DFT results

We ran r2SCAN meta-GGA on WAlB MAB phase and found that its tungsten phonon band centre is 166 cm^-1, its aluminum phonon band centre is 328 cm^-1 and its boron phonon band centre is 576 cm^-1.
When YScO₂Te [#11] is calculated with r2SCAN meta-GGA, the yttrium phonon band centre is 178 cm^-1, the scandium phonon band centre is 254 cm^-1, the oxygen phonon band centre is 425 cm^-1 and the tellurium phonon band centre is 99 cm^-1.
When MnAlF₅ [#15] is calculated with r2SCAN+U, the manganese phonon band centre is 193 cm^-1, the aluminum phonon band centre is 467 cm^-1 and the fluorine phonon band centre is 315 cm^-1.
We ran r2SCAN+rVV10 on B2H6 [P21/c] and found that its boron phonon band centre is 565 cm^-1 and its hydrogen phonon band centre is 1375 cm^-1.
We ran r2SCAN meta-GGA on NaBS₂O₈ [#13] and found that its sodium phonon band centre is 158 cm^-1, its boron phonon band centre is 826 cm^-1, its sulfur phonon band centre is 693 cm^-1 and its oxygen phonon band centre is 548 cm^-1.
We ran r2SCAN meta-GGA on CrB-type YSi [#63] and found that its yttrium phonon band centre is 150 cm^-1 and its silicon phonon band centre is 266 cm^-1.
We ran r2SCAN meta-GGA on SrAg2RuF8 [P2/m] and found that its silver phonon band centre is 85 cm^-1, its strontium phonon band centre is 125 cm^-1, its ruthenium phonon band centre is 266 cm^-1 and its fluorine phonon band centre is 281 cm^-1.
When KYbSiS4 [P21] is calculated with r2SCAN meta-GGA, the potassium phonon band centre is 92 cm^-1, the ytterbium phonon band centre is 90 cm^-1, the silicon phonon band centre is 391 cm^-1 and the sulfur phonon band centre is 235 cm^-1.
We ran r2SCAN+U on CaTi2O4-type MgCr₂O₄ and found that its magnesium phonon band centre is 279 cm^-1, its chromium phonon band centre is 322 cm^-1 and its oxygen phonon band centre is 479 cm^-1.
We ran r2SCAN meta-GGA on KAu(IO₃)₄ [#1] and found that its potassium phonon band centre is 121 cm^-1, its gold phonon band centre is 152 cm^-1, its iodine phonon band centre is 188 cm^-1 and its oxygen phonon band centre is 412 cm^-1.
When chalcopyrite MgSiP₂ is calculated with r2SCAN meta-GGA, the magnesium phonon band centre is 245 cm^-1, the silicon phonon band centre is 353 cm^-1 and the phosphorus phonon band centre is 294 cm^-1.
We ran r2SCAN meta-GGA on AgCuPdF₆ [#102] and found that its silver phonon band centre is 116 cm^-1, its copper phonon band centre is 238 cm^-1, its palladium phonon band centre is 170 cm^-1 and its fluorine phonon band centre is 247 cm^-1.
We ran r2SCAN meta-GGA on Fe₃Al₂Si₃ [#2] and found that its iron phonon band centre is 279 cm^-1, its aluminum phonon band centre is 313 cm^-1 and its silicon phonon band centre is 346 cm^-1.
When La₃CdAlS₇ [#173] is calculated with r2SCAN meta-GGA, the lanthanum phonon band centre is 102 cm^-1, the cadmium phonon band centre is 102 cm^-1, the aluminum phonon band centre is 332 cm^-1 and the sulfur phonon band centre is 222 cm^-1.
We ran r2SCAN+rVV10 on gamma-CsPbCl₃ and found that its cesium phonon band centre is 47 cm^-1, its lead phonon band centre is 70 cm^-1 and its chlorine phonon band centre is 113 cm^-1.
When Na₂HPO₃ [#14] is calculated with r2SCAN meta-GGA, the sodium phonon band centre is 188 cm^-1, the hydrogen phonon band centre is 1437 cm^-1, the phosphorus phonon band centre is 582 cm^-1 and the oxygen phonon band centre is 463 cm^-1.